{"formula": "Sb(SeO3)F3", "sg": "P-1, no. 2", "case": "(001) surface", "xc": "r²SCAN+rVV10", "γ_surf [J m⁻²]": 0.11}
{"formula": "ScAsS", "sg": "P4/nmm", "case": "(111) surface", "xc": "r²SCAN+rVV10", "γ_surf [J m⁻²]": 0.82}
{"formula": "Ho2ScNi2", "sg": "R-3, no. 148", "case": "(2-1-16) surface, spin polarization neglected", "xc": "r2SCAN meta-GGA", "γ_surf [J m⁻²]": 1.28}
{"formula": "Zr4C2O", "sg": "C2/m", "case": "(001) surface", "xc": "r2SCAN meta-GGA", "γ_surf [J m⁻²]": 1.76}
{"formula": "CsIn3Br6", "sg": "Pnnm", "case": "(120) surface", "xc": "r²SCAN+rVV10", "remark": "perhaps lowered by a distortion", "γ_surf [J m⁻²]": 0.19}
{"formula": "La2BeB7", "sg": "Pnma, no. 62", "case": "(111) surface", "xc": "r²SCAN+rVV10", "γ_surf [J m⁻²]": 1.95}
{"formula": "Zr2N2Te", "sg": "P6_3/mmc, no. 194", "case": "(0001) surface", "xc": "r2SCAN meta-GGA", "γ_surf [J m⁻²]": 0.69}
{"formula": "HfIrZn", "sg": "Cmcm, no. 63", "case": "(130) surface", "xc": "r2SCAN meta-GGA", "γ_surf [J m⁻²]": 1.77}
{"formula": "Li2LaSiN3", "sg": "C2/m, no. 12", "case": "(11-1) surface", "xc": "r2SCAN meta-GGA", "γ_surf [J m⁻²]": 0.67}
{"formula": "Sr4GeTe2", "sg": "Cc, no. 9", "case": "(111) surface", "xc": "r²SCAN+rVV10", "remark": "perhaps lowered by a distortion", "γ_surf [J m⁻²]": 0.65}
{"formula": "Ti4NiCd4", "sg": "I4/mmm", "case": "(301) surface", "xc": "r2SCAN meta-GGA", "γ_surf [J m⁻²]": 1.11}
{"formula": "Cs3AlO3", "sg": "C2/m", "case": "(11-2) surface", "xc": "r2SCAN meta-GGA", "γ_surf [J m⁻²]": 0.27}